Simulation summary

Calculations on barium-doped Hf0.5Zr0.5O2 in the polar Pca2_1 phase, Ba on 3.12% of cation sites with compensating V_O on 1.56% of O sites ((111) thin film, in-plane biaxial strain +1%, one Zr16Hf15BaO63 quasirandom supercell, homogeneous ferroelectric switching along the Pbcm path in which O²⁻ penetrates the cation planes) with LDA (remark: not checked against measurements) yield a switching barrier of 150.1 meV per formula unit, an energy of the reversed state relative to the start, with the dopants left in place of 2.2 meV per formula unit and a spontaneous polarization (half the charge switched along c) of 65.2 μC/cm².
Calculations on Mg/Si co-substituted wurtzite GaN with cation-site fractions of 8.33% Mg and 8.33% Si (uniform switching path through layered-hexagonal, (0001) film, ε_biax = -2%, one quasirandom Ga40Mg4Si4N48 cell) with HSE06 on r2SCAN+rVV10 geometries (remark: not checked against measurements) yield a switching barrier of 651.0 meV per formula unit.
With HSE06 on r2SCAN+rVV10 geometries, we obtain for Ce-substituted Pca2₁ Hf0.5Zr0.5O2, 12.5% of cation sites (uniform switching with polar-spacer interchange, (111) film, ε_biax = -2%, one quasirandom Hf14Zr14Ce4O64 cell) (remark: not checked against measurements) a switching barrier of 19.0 meV per formula unit.
With PBEsol, we obtain for holmium-doped Hf0.5Zr0.5O2 in the polar Pca2_1 phase, Ho on 12.5% of cation sites with compensating V_O on 3.12% of O sites (zero stress, single Hf14Zr14Ho4O62 SQS, lowest-energy unconstrained switching path found, 32 f.u. reversed) (remark: not checked against measurements) a switching barrier of 65.1 meV per formula unit.
With r2SCAN+rVV10, we obtain for polar orthorhombic (Pca21) ZrO2 with Sc on 9.38% of the cation sites and V on 9.38% of the cation sites (stress-free, one quasi-random Zr26Sc3V3O64 cell, uniform polarization reversal with oxygen crossing the cation planes, through Pbcm) (remark: not checked against measurements) a switching barrier of 102.9 meV per formula unit, an energy of the reversed state relative to the start, with the dopants left in place of 0.7 meV per formula unit and a spontaneous polarization (half the charge switched along c) of 77.8 μC/cm².
With r2SCAN+rVV10, we obtain for wz-ZnO alloyed with Se at an anion fraction of 2.08% (stress-free Zn48O47Se supercell, coherent polarization reversal via the layered hexagonal structure) (remark: not checked against measurements) a switching barrier of 119.5 meV per formula unit, an energy of the reversed state relative to the start, with the dopants left in place of 0.0 meV per formula unit and a spontaneous polarization (half the charge switched along c) of 84.6 μC/cm².
Calculations on Sr/Ge co-substituted wurtzite AlN with cation-site fractions of 12.5% Sr and 12.5% Ge (zero stress, single Al36Sr6Ge6N48 SQS, lowest-energy unconstrained switching path found, 48 f.u. reversed) with r2SCAN+rVV10 (remark: not checked against measurements) yield a switching barrier of 65.9 meV per formula unit.
With HSE06 on r2SCAN+rVV10 geometries, we obtain for oxygen-deficient, lanthanum-doped HfO2 in the polar Pca21 structure (compensating vacancies on 3.12% of O sites, dopants on 12.5% of cation sites and filling adjacent cation layers one by one along the c axis) (stress-free conditions, Hf28La4O62 computational cell, 32 formula units reversing polarization by the lowest-barrier unconstrained path located) (remark: not checked against measurements; the polar phase is strongly distorted) a switching barrier of 92.3 meV per formula unit.
With r2SCAN+rVV10, we obtain for indium-doped HfO2 in the polar Pca2_1 phase, In on 6.25% of cation sites with compensating V_O on 1.56% of O sites ((001) epitaxial film, biaxial strain of 0%, alloy modelled by one Hf30In2O63 SQS, spatially uniform switching via a tetragonal structure) (remark: not checked against measurements) a switching barrier of 68.4 meV per formula unit, an energy of the reversed state relative to the start, with the dopants left in place of -1.5 meV per formula unit and a spontaneous polarization (half the charge switched along c) of 50.1 μC/cm².
Calculations on wurtzite Zn0.67Mg0.33O doped with Zr (4.17% of cation sites), charge-compensated by cation vacancies (4.17% of cation sites) (fully relaxed, one Zn28Mg16Zr2O48 SQS, uniform switching through the layered hexagonal (P6_3/mmc) structure) with r2SCAN+rVV10 (remark: not checked against measurements) yield a switching barrier of 17.8 meV per formula unit, an energy of the reversed state relative to the start, with the dopants left in place of -0.8 meV per formula unit and a spontaneous polarization (half the charge switched along c) of 65.5 μC/cm².
With r2SCAN, we obtain for ZrO2:(Ca,W) in the polar Pca2₁ phase, on 3.12% and 3.12% of cation sites respectively (zero stress, single Zr30CaWO64 SQS cell, homogeneous polarization switching with polar and spacer layers interchanged) (remark: not checked against measurements) a switching barrier of 30.4 meV per formula unit, an energy of the reversed state relative to the start, with the dopants left in place of 0.0 meV per formula unit and a spontaneous polarization (half the charge switched along c) of 50.1 μC/cm².
With LDA, we obtain for wurtzite GaN with Mg on 16.7% of the cation sites and Si on 16.7% of the cation sites ((0001) film at +2% biaxial strain, one quasi-random Ga32Mg8Si8N48 cell, lowest unconstrained path found for polarization reversal in 48 formula units) (remark: not checked against measurements) a switching barrier of 93.0 meV per formula unit.
With PBEsol, we obtain for HfO2:(Ca,Mo) in the polar Pca2₁ phase, on 3.12% and 3.12% of cation sites respectively (zero stress, single Hf30CaMoO64 SQS, homogeneous polarization switching via Pbcm, O ions crossing the cation planes) (remark: not checked against measurements) a switching barrier of 159.0 meV per formula unit, an energy of the reversed state relative to the start, with the dopants left in place of 0.7 meV per formula unit and a spontaneous polarization (half the charge switched along c) of 68.3 μC/cm².
With PBEsol, we obtain for wurtzite GaN with Li on 8.33% of the cation sites and P on 8.33% of the cation sites (stress-free, one quasi-random Ga40Li4P4N48 cell, lowest unconstrained path found for polarization reversal in 48 formula units) (remark: not checked against measurements) a switching barrier of 73.7 meV per formula unit.
With LDA, we obtain for Zn/Hf co-substituted wurtzite Al0.67Sc0.33N with cation-site fractions of 2.08% Zn and 2.08% Hf (fully relaxed, one Al30Sc16HfZnN48 SQS, uniform switching through the layered hexagonal (P6_3/mmc) structure) (remark: not checked against measurements) a switching barrier of 37.7 meV per formula unit, an energy of the reversed state relative to the start, with the dopants left in place of 5.9 meV per formula unit and a spontaneous polarization (half the charge switched along c) of 104.8 μC/cm².
With LDA, we obtain for Sn-substituted Pca2₁ Hf0.5Zr0.5O2, 6.25% of cation sites ((001) thin film, in-plane biaxial strain +2%, one Hf15Zr15Sn2O64 quasirandom supercell, homogeneous ferroelectric switching along the Pbcm path in which O²⁻ penetrates the cation planes) (remark: not checked against measurements) a switching barrier of 145.2 meV per formula unit, an energy of the reversed state relative to the start, with the dopants left in place of 0.7 meV per formula unit and a spontaneous polarization (half the charge switched along c) of 70.7 μC/cm².
Calculations on wurtzite AlN with In on 8.33% of the cation sites and Gd on 8.33% of the cation sites (stress-free, one quasi-random Al40In4Gd4N48 cell, uniform polarization reversal through the layered hexagonal structure) with r2SCAN (remark: not checked against measurements) yield a switching barrier of 288.1 meV per formula unit, an energy of the reversed state relative to the start, with the dopants left in place of 4.2 meV per formula unit and a spontaneous polarization (half the charge switched along c) of 125.4 μC/cm².
With r2SCAN+rVV10, we obtain for polar orthorhombic (Pca21) Hf0.5Zr0.5O2 with Sc on 3.12% of the cation sites and P on 3.12% of the cation sites (stress-free, one quasi-random Hf15Zr15ScPO64 cell, uniform polarization reversal with the polar and spacer layers swapping roles) (remark: not checked against measurements) a switching barrier of 88.6 meV per formula unit, an energy of the reversed state relative to the start, with the dopants left in place of -3.2 meV per formula unit and a spontaneous polarization (half the charge switched along c) of 47.7 μC/cm².
Calculations on polar orthorhombic (Pca21) HfO2 with Y on 6.25% of the cation sites and Ta on 6.25% of the cation sites ((001) film at 0% biaxial strain, one quasi-random Hf28Y2Ta2O64 cell, uniform polarization reversal with oxygen crossing the cation planes, through Pbcm) with HSE06 on r2SCAN+rVV10 geometries (remark: not checked against measurements) yield a switching barrier of 192.6 meV per formula unit.
With HSE06 on r2SCAN+rVV10 geometries, we obtain for beryllium-doped ZrO2 in the polar Pca2_1 phase, Be on 3.12% of cation sites with compensating V_O on 1.56% of O sites ((111) epitaxial film, biaxial strain of 0%, alloy modelled by one Zr31BeO63 SQS, spatially uniform switching via a tetragonal structure) (remark: not checked against measurements) a switching barrier of 20.6 meV per formula unit.
With HSE06 on r2SCAN+rVV10 geometries, we obtain for Hf0.5Zr0.5O2 in space group Pca2₁ (No. 29) (uniform switching with polar-spacer interchange, (101) film, ε_biax = -3%, one quasirandom Hf16Zr16O64 cell) (remark: not checked against measurements; probably an upper bound; may be too low, as this method's own top may lie elsewhere) a switching barrier of 9.8 meV per formula unit.
Calculations on silver-doped Hf0.5Zr0.5O2 in the polar Pca2_1 phase, Ag on 6.25% of cation sites with compensating V_O on 4.69% of O sites (fully relaxed, one Hf15Zr15Ag2O61 SQS, uniform switching through the tetragonal P4_2/nmc structure) with r2SCAN+rVV10 (remark: not checked against measurements; the path passes a structure below both polar states; the tetragonal structure is distorted) yield a switching barrier of 17.1 meV per formula unit.
With LDA, we obtain for HfO2:(Al,Ta) in the polar Pca2₁ phase, on 6.25% and 6.25% of cation sites respectively (uniform switching with polar-spacer interchange, (001) film, ε_biax = 0%, one quasirandom Hf28Al2Ta2O64 cell) (remark: not checked against measurements) a switching barrier of 56.0 meV per formula unit, an energy of the reversed state relative to the start, with the dopants left in place of 8.7 meV per formula unit and a spontaneous polarization (half the charge switched along c) of 52.7 μC/cm².
Calculations on ZrO2:(La,V) in the polar Pca2₁ phase, on 9.38% and 9.38% of cation sites respectively (zero stress, single Zr26La3V3O64 SQS, homogeneous polarization switching via Pbcm, O ions crossing the cation planes) with LDA (remark: not checked against measurements; the polar phase is strongly distorted) yield a switching barrier of 83.2 meV per formula unit, an energy of the reversed state relative to the start, with the dopants left in place of 16.7 meV per formula unit and a spontaneous polarization (half the charge switched along c) of 78.5 μC/cm².